DFT (PBEsol) run on Sn2Ge2SeTe3 in R3m, Au substituting for Ge (next to 3 Se and 3 Te), 1 in 8 finished: theoretical energy separation between the highest filled and lowest empty states = 0.000 eV
HSE06 hybrid DFT run on BrCl6Cs2Cu in I4/mmm, iodine on the bromine site, substitution level 1/4 (remark: doubtful) finished: theoretical energy separation between the highest filled and lowest empty states = 0.929 eV
HSE06 hybrid DFT run on ordered CdS0.875Se0.125 in R3m, neutral hydrogen interstitial, 48-atom simulation cell finished: theoretical energy separation between the highest filled and lowest empty states = 0.000 eV
r2SCAN meta-GGA run on Au4Ba9Bi2La in C2/m, dopant pair: middle finished: theoretical energy separation between the highest filled and lowest empty states = 0.000 eV
DFT (PBEsol) run on In2MnZr2S6 in C2/m, neutral Zr vacancy, 33-atom cell (remark: not the ground state) finished: theoretical energy separation between the highest filled and lowest empty states = 0.000 eV
r2SCAN meta-GGA run on AlLu2NbO7 in Cm, neutral vacancy on the oxygen sublattice (site 4 of 5), 33-atom simulation cell finished: theoretical energy separation between the highest filled and lowest empty states = 2.045 eV
DFT (PBEsol) run on ordered In0.75Ga0.25As in P-4m2 finished: theoretical energy separation between the highest filled and lowest empty states = 0.000 eV
r2SCAN meta-GGA run on ordered Ga0.25Al0.75Sb in I-42m, neutral vacancy on the antimony sublattice, 32-atom simulation cell finished: theoretical energy separation between the highest filled and lowest empty states = 0.000 eV
HSE06 hybrid DFT run on O14P4SrV2 in P-1, antimony on the phosphorus site (site 1 of 2), substitution level 1/8 finished: theoretical energy separation between the highest filled and lowest empty states = 2.332 eV, net spin magnetization integrated over the cell = 8 μ_B, largest local spin magnetic moment μ_spin = 1.655 μ_B
r2SCAN meta-GGA run on stannite-type Cu2SiTe4Zn, tin on the copper site, substitution level 1/8 finished: theoretical energy separation between the highest filled and lowest empty states = 0.000 eV
HSE06 hybrid DFT run on ILaTl, radium on the lanthanum site in a sheet, substitution level 1/8 finished: theoretical energy separation between the highest filled and lowest empty states = 0.000 eV
HSE06 hybrid DFT run on Ge in P4_32_12, substitutional tellurium impurity (site 2 of 2), x_Te = 8.33% finished: theoretical energy separation between the highest filled and lowest empty states = 0.020 eV
HSE12 run on MnCr2GeS6 in R3, neutral H interstitial, 30-atom cell finished: theoretical energy separation between the highest filled and lowest empty states = 0.000 eV, net spin magnetization integrated over the cell = 31.97 μ_B, largest local spin magnetic moment μ_spin = 4.477 μ_B
BEEF-vdW run on S2Sb6Te7 in C2/m, phosphorus on the tellurium site (site 2 of 4), substitution level 1/21 finished: theoretical energy separation between the highest filled and lowest empty states = 0.000 eV
HSE06 hybrid DFT run on Cd2HgTe5Zn2 in Cm, neutral vacancy on the zinc sublattice (site 1 of 2), 30-atom simulation cell finished: theoretical energy separation between the highest filled and lowest empty states = 0.000 eV
r2SCAN+rVV10 run on Se3Zr in P2_1/m, platinum on the zirconium site, x_Pt = 25% finished: theoretical energy separation between the highest filled and lowest empty states = 0.088 eV